First-principles data

low-density amorphous InGaZnO4 (5.24 g/cm³), interstitial H (charge +1) | r2SCAN (remark: not checked against measurements; a learned potential made the glass; with the core hole its sign may differ; some sites aren't minima in HSE06; some sites include a lasting rearrangement of the glass) | scatter (1σ) of the initial-state O 1s binding-energy shift (among 36 sites, each averaged over the O other than a hydroxyl's within 4 Å of the defect, relative to the same atoms without it): 0.08 eV